- ScAuO<sub>2</sub> (space group P6<sub>3</sub>/mmc), -1.5% biaxial strain in the (0001) plane: DFT-PBEsol lattice constant a 3.165 Å, lattice constant c 12.24 Å, density 8.569 g/cm³, longest distance from O to its first shell of neighbours 2.092 Å, strain normal to the (0001) plane 0.934 %
- GeSiS<sub>2</sub>Se<sub>2</sub> (space group C2), C2 order with 67% unlike pairs: DFT (LDA) volume 23.1 Å³ per atom
- TiSi<sub>4</sub>C<sub>5</sub> (space group Imm2): DFT-r2SCAN electron effective mass 0.39 electron masses
- cubic rubidium niobate, on the lattice of KNbO3: GW (G0W0 from PBE) computed smallest direct gap 2.861 eV
- Mn<sub>2</sub>Mg<sub>2</sub>CaO<sub>7</sub> (space group Cmc2<sub>1</sub>): PBE+U largest spin moment on one atom 3.150 μB
- ordered Ge<sub>1.5</sub>Sn<sub>1.5</sub>N<sub>4</sub> (space group R3): GLLB-SC computed band gap 1.45 eV
- HgCd<sub>2</sub>S<sub>2</sub>Se (space group P3m1), +1.6% biaxial strain in the (0001) plane: DFT-PBE energy relative to the unstrained cell 3.484 meV/atom, mean in-plane stress, positive in tension 1.348 GPa
- NiPdPtRu<sub>3</sub> (space group Pmm2), +2% biaxial strain in the (001) plane: DFT-PBE density of states within about 0.2 eV of the Fermi level 1.571 states/eV per atom, energy relative to the unstrained cell 13.05 meV/atom, mean in-plane stress, positive in tension 7.512 GPa
- MoZrS<sub>4</sub> (space group P2/m): rVV10 volume 20.4 Å³ per atom
- Zr<sub>2</sub>HfN<sub>3</sub> (space group Cm): optB86b-vdW density of states within about 0.4 eV of the Fermi level 0.261 states/eV per atom
- MnCr2TiO6 (space group R3): PET-OMat-S (machine-learned potential) bulk modulus 174 GPa
- AlGa<sub>2</sub>LuO<sub>6</sub> (space group R3): DFT-PBE density 7.014 g/cm³, mean distance to the nearest neighbour 1.949 Å, lattice constant a 5.150 Å, lattice constant c 13.53 Å, mean distance from the Lu site to its 6 nearest neighbours 2.210 Å
- GeSc<sub>2</sub>SeTe<sub>3</sub> (space group Imm2), +0.75% uniaxial strain along [001]: DFT-PBEsol energy relative to the unstrained cell 0.384 meV/atom, uniaxial stress, positive in tension 0.661 GPa
- CaGeCO (space group P3m1): DFT-PBEsol lowest optical phonon at the zone centre (negative if imaginary) -189.3 cm⁻¹
- stannic oxide (space group P4<sub>2</sub>/nmc): MACE-MPA-0 (machine-learned potential) formation energy -1.67 eV per atom; vs observed: SnO2 (rutile, P42/mnm): formation enthalpy -138.8 kcal/mol
- CdGeO2Br2 (space group Pmm2), at 1.5 GPa: PBE+D3(BJ) (remark: doubtful) density of states within about 0.2 eV of the Fermi level 0.028 states/eV per atom